Simulation summary

According to HSE06 hybrid DFT, an O_i center in CaF2 in Fm-3m (remark: the guest may have taken a host atom's site) has a minimum O–F interatomic distance in charge state -1 of 2.15 Å and a minimum O–Ca interatomic distance in charge state -2 of 2.15 Å.